DFT results

HSE06 hybrid DFT predicts that Hf0.5Zr0.5O2 in the polar orthorhombic Pca2_1 structure with Al replacing 3.12% and Ga replacing 3.12% of the cations, charge-balanced by vacancies on 1.56% of the O sites (at zero stress, single quasirandom Hf15Zr15AlGaO63 supercell without domain walls, tensor axes: 1 long axis, 3 along P (P = 0 in fluorite)) (remark: not checked against measurements) has a piezoelectric constant d33 of -1.2 pm/V, a piezoelectric constant d31 of -5.3 pm/V, a piezoelectric constant d32 of -2.1 pm/V, a piezoelectric constant d15 of -5.6 pm/V, a piezoelectric constant d24 of 12.1 pm/V and a piezoelectric constant d33,f of a clamped film (along c) of -3.05 pm/V.